crystal & symmetry & method & mean hole mass in HSE06 [mₑ] \\
\hline
Na1 Sb1 Se2 & #166 & HSE06 with spin-orbit coupling where it matters, averaged at 300 K & 0.82 \\